First-principles data

| Crystal | Symmetry | Functional | Result |
|---|---|---|---|
| ScV2O6 | Cm, No. 8 | r²SCAN+U | free path beyond which half of the heat is carried at 300 K by the Boltzmann equation in r2SCAN+U 7.1 nm; share of the heat-carrying phonons' scattering that is by four-phonon collisions at 300 K by the Boltzmann equation in r2SCAN+U 12.0 % |
| Sr2FePdO6 | R-3, No. 148 | r²SCAN+U | free path beyond which half of the heat is carried at 300 K by the Boltzmann equation in r2SCAN+U 1.7 nm; share of the heat-carrying phonons' scattering that is by four-phonon collisions at 300 K by the Boltzmann equation in r2SCAN+U 22.0 % |
| LiVF3 | R3c, No. 161 | r²SCAN+U | free path beyond which half of the heat is carried at 300 K by the Boltzmann equation in r2SCAN+U 11.1 nm; share of the heat-carrying phonons' scattering that is by four-phonon collisions at 300 K by the Boltzmann equation in r2SCAN+U 25.1 % |
| BaCoO2 | P3121 | r²SCAN+U | free path beyond which half of the heat is carried at 300 K by the Boltzmann equation in r2SCAN+U 38.3 nm; share of the heat-carrying phonons' scattering that is by four-phonon collisions at 300 K by the Boltzmann equation in r2SCAN+U 11.8 % |
| infinite-layer SrCuO2 | - | r²SCAN+U | free path beyond which half of the heat is carried at 300 K by the Boltzmann equation in r2SCAN+U 14.6 nm; share of the heat-carrying phonons' scattering that is by four-phonon collisions at 300 K by the Boltzmann equation in r2SCAN+U 6.9 %; share of the lattice thermal conductivity in r2SCAN+U at 300 K that is left in grains of 50 nm 62.9 % |
| MnSb2O4 | P42/mbc | r²SCAN+U | free path beyond which half of the heat is carried at 300 K by the Boltzmann equation in r2SCAN+U 18.2 nm; share of the heat-carrying phonons' scattering that is by four-phonon collisions at 300 K by the Boltzmann equation in r2SCAN+U 20.0 %; rise in the lattice thermal conductivity in r2SCAN+U at 300 K with one isotope of each element 0.72 % |
| Sr6LaMn(BO3)6 | P-1 | r²SCAN+U | free path beyond which half of the heat is carried at 300 K by the Boltzmann equation in r2SCAN+U 12.8 nm; share of the heat-carrying phonons' scattering that is by four-phonon collisions at 300 K by the Boltzmann equation in r2SCAN+U 13.0 % |
| Dy3CrO6 | R-3, No. 148 | r²SCAN+U | free path beyond which half of the heat is carried at 300 K by the Boltzmann equation in r2SCAN+U 165.8 nm; share of the heat-carrying phonons' scattering that is by four-phonon collisions at 300 K by the Boltzmann equation in r2SCAN+U 2.0 %; share of the lattice thermal conductivity in r2SCAN+U at 300 K that is left in grains of 50 nm 32.7 % |
| MnVO4 | Imma, No. 74 | r²SCAN+U | free path beyond which half of the heat is carried at 300 K by the Boltzmann equation in r2SCAN+U 28.8 nm; share of the heat-carrying phonons' scattering that is by four-phonon collisions at 300 K by the Boltzmann equation in r2SCAN+U 11.1 % |
| CaCu2V2O8 | P21/c, No. 14 | r²SCAN+U | free path beyond which half of the heat is carried at 300 K by the Boltzmann equation in r2SCAN+U 14.9 nm; share of the heat-carrying phonons' scattering that is by four-phonon collisions at 300 K by the Boltzmann equation in r2SCAN+U 17.0 % |
| chromium niobate | C2/m, No. 12 | r²SCAN+U | free path beyond which half of the heat is carried at 300 K by the Boltzmann equation in r2SCAN+U 61.4 nm; share of the heat-carrying phonons' scattering that is by four-phonon collisions at 300 K by the Boltzmann equation in r2SCAN+U 9.2 % |
| Mn3Nb6O11 | P-3m1 | r²SCAN+U | free path beyond which half of the heat is carried at 300 K by the Boltzmann equation in r2SCAN+U 100.5 nm; share of the heat-carrying phonons' scattering that is by four-phonon collisions at 300 K by the Boltzmann equation in r2SCAN+U 3.4 % |
| inverse trirutile Cr2WO6 | P42/mnm | r²SCAN+U | free path beyond which half of the heat is carried at 300 K by the Boltzmann equation in r2SCAN+U 154.9 nm; share of the heat-carrying phonons' scattering that is by four-phonon collisions at 300 K by the Boltzmann equation in r2SCAN+U 2.9 % |
| vanadium monoxide | Pmmn, No. 59 | r²SCAN+U | free path beyond which half of the heat is carried at 300 K by the Boltzmann equation in r2SCAN+U 76.1 nm; share of the heat-carrying phonons' scattering that is by four-phonon collisions at 300 K by the Boltzmann equation in r2SCAN+U 6.2 % |
| BiMn2O6 | P-31m, No. 162 | r²SCAN+U | free path beyond which half of the heat is carried at 300 K by the Boltzmann equation in r2SCAN+U 48.6 nm; share of the heat-carrying phonons' scattering that is by four-phonon collisions at 300 K by the Boltzmann equation in r2SCAN+U 6.4 % |
| ErCrTeO6 | P-31c | r²SCAN+U | free path beyond which half of the heat is carried at 300 K by the Boltzmann equation in r2SCAN+U 63.3 nm; share of the heat-carrying phonons' scattering that is by four-phonon collisions at 300 K by the Boltzmann equation in r2SCAN+U 3.6 % |
| MgNi2F6 | P-31m, No. 162 | r²SCAN+U | free path beyond which half of the heat is carried at 300 K by the Boltzmann equation in r2SCAN+U 22.9 nm; share of the heat-carrying phonons' scattering that is by four-phonon collisions at 300 K by the Boltzmann equation in r2SCAN+U 6.2 % |
| spinel cobalt chromite | Fd-3m, No. 227 | r²SCAN+U | free path beyond which half of the heat is carried at 300 K by the Boltzmann equation in r2SCAN+U 199.5 nm; share of the heat-carrying phonons' scattering that is by four-phonon collisions at 300 K by the Boltzmann equation in r2SCAN+U 3.3 %; share of the lattice thermal conductivity in r2SCAN+U at 300 K that is left in grains of 50 nm 28.4 % |
| Ba2MnO3 | C2/c, No. 15 | r²SCAN+U | free path beyond which half of the heat is carried at 300 K by the Boltzmann equation in r2SCAN+U 29.7 nm; share of the heat-carrying phonons' scattering that is by four-phonon collisions at 300 K by the Boltzmann equation in r2SCAN+U 7.0 % |
| Cr6O11 | P-1, No. 2 | r²SCAN+U | free path beyond which half of the heat is carried at 300 K by the Boltzmann equation in r2SCAN+U 83.5 nm; share of the heat-carrying phonons' scattering that is by four-phonon collisions at 300 K by the Boltzmann equation in r2SCAN+U 1.5 % |
| ZnNiGe2O6 | C2/c, No. 15 | r²SCAN+U | free path beyond which half of the heat is carried at 300 K by the Boltzmann equation in r2SCAN+U 54.8 nm; share of the heat-carrying phonons' scattering that is by four-phonon collisions at 300 K by the Boltzmann equation in r2SCAN+U 8.8 % |
| Ba2Cu(AsO4)2 | C2/m, No. 12 | r²SCAN+U | free path beyond which half of the heat is carried at 300 K by the Boltzmann equation in r2SCAN+U 13.9 nm; share of the heat-carrying phonons' scattering that is by four-phonon collisions at 300 K by the Boltzmann equation in r2SCAN+U 18.0 % |
| Mg11Mn2O13 | Immm | r²SCAN+U | free path beyond which half of the heat is carried at 300 K by the Boltzmann equation in r2SCAN+U 40.4 nm; share of the heat-carrying phonons' scattering that is by four-phonon collisions at 300 K by the Boltzmann equation in r2SCAN+U 6.6 % |
| Zn3CoFe8O16 | P-4m2, No. 115 | r²SCAN+U | free path beyond which half of the heat is carried at 300 K by the Boltzmann equation in r2SCAN+U 201.1 nm; share of the heat-carrying phonons' scattering that is by four-phonon collisions at 300 K by the Boltzmann equation in r2SCAN+U 4.0 % |